formula	system	method	min. H-Ru interatomic distance, d_min [Å]	Bader-analysis charge state of the hydrogen solute (negative = electrons gained) [e]	grain boundary expansion relative to the clean boundary, measured along the boundary normal [Å]
H at the symmetric (10-11)[1-210] tilt GB in Ru (hcp)	interstitial occupancy, solute areal density of 1.52×10¹⁴ cm⁻²	DFT-r2SCAN	1.92	-0.23	0.02